Computed values

When a (001) film of V2W5 (about 14 Å thick ({310} on the underlying cubic axes), with Mo for the outermost W) is calculated with r²SCAN, the work function Φ is 3.7 eV.